Simulation summary

Task: estimate the r2SCAN result for Al2SrC2 in P-3m1 ((0001)-plane biaxial strain: +0.5%).
Answer: frequency of the lowest Γ-point optical mode (negative values denote imaginary frequencies) 145.0 cm-1, orientation-averaged phonon thermal conductivity at 300 K 20.24 W/m-K, phonon thermal conductivity κ_ph in the plane normal to c at 300 K 23.35 W/m-K, lattice contribution to the c-axis thermal conductivity at 300 K 14.03 W/m-K and orientation-averaged phonon thermal conductivity at 300 K for isotopically pure material 20.43 W/m-K

Q: What does MACE-MPA-0+D3(BJ) (machine-learned potential) give for LiK2Sb in F-43m?
A: The frequency of the lowest Γ-point optical mode (negative values denote imaginary frequencies) is 111.4 cm-1.

Task: estimate the HSE06 result for ordered Ba0.5Ca0.5HgAl in P-3m1.
Answer: frequency of the lowest Γ-point optical mode (negative values denote imaginary frequencies) 56.84 cm-1

Q: What does HISS give for Sr3VPO8 in R3m?
A: The frequency of the lowest Γ-point optical mode (negative values denote imaginary frequencies) is -68.68 cm-1.

Task: estimate the HSEsol result for IrPt in Pmma.
Answer: frequency of the lowest Γ-point optical mode (negative values denote imaginary frequencies) -29.06 cm-1

Task: estimate the MACE-MPA-0 (machine-learned potential) result for In2ZnNb in P4/mmm.
Answer: frequency of the lowest Γ-point optical mode (negative values denote imaginary frequencies) 104.3 cm-1

Task: estimate the PET-OMat-S (machine-learned potential) result for CoGe2 in Cmce (under biaxial strain of +1.5% in the (001) plane, other dimensions fixed).
Answer: frequency of the lowest Γ-point optical mode (negative values denote imaginary frequencies) 99.59 cm-1

Q: What does HSE06+D3 give for TeAsCl in P63mc (under uniaxial strain of +1.2% in the [1-100] direction)?
A: The frequency of the lowest Γ-point optical mode (negative values denote imaginary frequencies) is 19.75 cm-1.

Q: What does PET-OMat-S (machine-learned potential) give for Al4NAs3 in Pmm2?
A: The frequency of the lowest Γ-point optical mode (negative values denote imaginary frequencies) is 78.32 cm-1.

Task: estimate the PBEsol result for Pb3SnS3Se in R3m.
Answer: frequency of the lowest Γ-point optical mode (negative values denote imaginary frequencies) 35.88 cm-1

Task: estimate the r²SCAN+rVV10 result for MoSnS4 in Cm.
Answer: frequency of the lowest Γ-point optical mode (negative values denote imaginary frequencies) 55.01 cm-1

Task: estimate the r²SCAN+D3(BJ) result for 3R-GaSe (+2% [1-100] uniaxial strain, lateral dimensions fixed).
Answer: frequency of the lowest Γ-point optical mode (negative values denote imaginary frequencies) 58.94 cm-1